Q: What does PET-MAD-S 1.6 (machine-learned potential) give for Sc2GaSn3 (space group I41/amd)?
A: The modulus of rigidity (Hill average) is 38.72 GPa, the Young's modulus E in the Hill approximation is 96.26 GPa, the single-crystal elastic constant C11 is 112.5 GPa, the single-crystal elastic constant C12 is 59.69 GPa, the single-crystal elastic constant C13 is 33.88 GPa and the single-crystal elastic constant C33 is 91.92 GPa.

Task: estimate the DFT-r2SCAN result for a neutral Ta vacancy (next to 8 Mo) in Ta4Mo3Ir (space group Pmmm) (32-atom cell, from the pure elements).
Answer: defect formation enthalpy ΔH_f 5.29 eV